Calculated properties

According to rev-vdW-DF2 with HSE06 band edges, interstitial Mn in AlSb (F-43m) (with the pure elements as reservoirs) (remark: a lower state may be missing; not checked against measurements) has a midgap formation energy of 2.08 eV and a favoured charge state with the Fermi energy at the middle of the band gap of 1 e.

At the DFT-HSE06 level, Sr on Zr's site in monoclinic ZrO2 (P21/c) (charge -1, spin 1/2, about C1 symmetry, nucleus: Zr with 7 O at 2.05 to 2.25 Å, 3.14 Å from the atom with the most spin) (remark: this charge is never the stable one; the isotropic part is numerically unsure by about 3 MHz; the isotropic part lacks core polarization) shows a smallest-magnitude principal value of the ⁹¹Zr hyperfine tensor of 3.90 MHz, a ⁹¹Zr principal hyperfine coupling constant of intermediate magnitude of 3.98 MHz and a ⁹¹Zr hyperfine interaction tensor eigenvalue of greatest magnitude of 4.38 MHz.

According to TASK, O at an interstitial site near the interface between (112̄0)-oriented 4H-SiC and its SiO₂ overlayer (1.7 Å into the 4H-SiC from interface 2, bonded to 3 Si at charge +2, bonded to 1 C + 1 Si at charge -2) (remark: one site in one model; includes a wider rearrangement of the stack; the same calculation in HSE06 missed its lab check) has a U_eff (q = -1) of 0.00 eV.

According to harmonic transition-state theory on RPBE//rev-vdW-DF2, the dissociation of adsorbed H₂O₂ into 2 adsorbed OH on Rh(111) with 3.0 preadsorbed CH₂CHCH₂ per nm² (slab cell with a surface area of 1.01 nm²) (remark: any barrier to entering the layer is left out) has a log10 of the unblocked reaction probability per gas-surface encounter at 300 °C (no blocking by the layer) of -5.3.